With r²SCAN+rVV10, we obtain for an N atom (in C6H17HfN2O; bonded to 2 C and Hf, and to Ga of the surface) of the adsorbed product of the step O-Hf(NEtMe)3* + H2O → O-Hf(NEtMe)2(OH)* + HNEtMe (earlier: Hf(NEtMe)4 binds at O-H and loses NEtMe as HNEtMe) on non-crystalline InGaZnO$_4$ carrying 6.9 OH per nm² of surface (surface coverage 0.86 nm⁻²) (remark: one small patch, and a learned potential made the glass; the surface is metastable, as it has a lower form; the product may have lower forms) a shortest bond length N-C of 1.47 Å, a longest bond length N-C of 1.49 Å, a bond length N-Hf of 2.35 Å, a bond length N-Ga (to the surface) of 1.95 Å and a height above the adsorbate-free surface's top heavy atom of 0.8 Å.

With r²SCAN+rVV10, we obtain for an N atom (in C8H24N4Ta; bonded to 2 C and Ta, and to Hf of the surface) of the adsorbed product of the step O-H* + Ta(NMe2)5 → O-Ta(NMe2)4* + HNMe2 on hydroxylated monoclinic HfO$_2$(-111) slab carrying 2.3 terminal OH groups, 2.3 bridging OH groups and 2.3 H$_2$O molecules per square nanometer of surface (surface coverage 0.76 nm⁻²) (remark: the product may have lower forms) a shortest bond length N-C of 1.48 Å, a longest bond length N-C of 1.49 Å, a bond length N-Ta of 2.30 Å, a bond length N-Hf (to the surface) of 2.36 Å and a height above the adsorbate-free surface's top heavy atom of 0.5 Å.

Calculations on an N atom (bonded to 2 C and Hf, and to Cu of the surface; one of 3 alike) of intact adsorbed HfCp(NMe2)3 on clean Cu(100) surface (surface coverage 0.99 nm⁻²) with r²SCAN+rVV10 yield a shortest bond length N-C of 1.46 Å, a longest bond length N-C of 1.47 Å, a bond length N-Hf of 2.16 Å, a bond length N-Cu (to the surface) of 2.14 Å and a height above the adsorbate-free surface's top heavy atom of 2.4 Å.

With r²SCAN+rVV10, we obtain for an N atom (in C12H29N3Ta; bonded to 2 C and Ta, and to Zr of the surface) of the adsorbed product of the step O-H* + Ta(NtBu)(NEt2)3 → O-Ta(NtBu)(NEt2)2* + HNEt2 on surface-hydroxylated m-ZrO$_2$(001) (7.5 OH_br/nm²) (surface coverage 0.93 nm⁻²) (remark: the product may have lower forms) a shortest bond length N-C of 1.47 Å, a longest bond length N-C of 1.49 Å, a bond length N-Ta of 2.13 Å, a bond length N-Zr (to the surface) of 2.63 Å and a height above the adsorbate-free surface's top heavy atom of 1.5 Å.

Calculations on an N atom (bonded to 2 C and Hf, and to Ru of the surface; one of 2 alike) of intact adsorbed Hf(NEtMe)4 on Ru(0001), with a quarter layer of O in hcp hollows (2×2) (coverage 0.57 per nm²) with r²SCAN+rVV10 yield a shortest bond length N-C of 1.47 Å, a longest bond length N-C of 1.48 Å, a bond length N-Hf of 2.24 Å, a bond length N-Ru (to the surface) of 2.28 Å and a height above the adsorbate-free surface's top heavy atom of 1.4 Å.

With r²SCAN+rVV10, we obtain for an N atom (bonded to 2 C and Mo, and to Mo of the surface; one of 3 alike) of intact adsorbed Mo(NMe2)4 on clean Mo(110) surface (surface coverage 0.89 nm⁻²) (remark: partly dissociated, with a bond stretched by over 18%) a shortest bond length N-C of 1.47 Å, a longest bond length N-C of 1.48 Å, a bond length N-Mo of 2.35 Å, a bond length N-Mo (to the surface) of 2.17 Å and a height above the adsorbate-free surface's top heavy atom of 2.3 Å.

With r²SCAN+rVV10, we obtain for an N atom (bonded to 2 C and Si; one of 2 alike) of intact adsorbed SiH2(NEt2)2 on clean Ir(111) surface (surface coverage 0.63 nm⁻²) (remark: at best metastable, as a reacted form is lower) a shortest bond length N-C of 1.43 Å, a longest bond length N-C of 1.46 Å, a bond length N-Si of 1.73 Å and a height above the adsorbate-free surface's top heavy atom of 4.0 Å.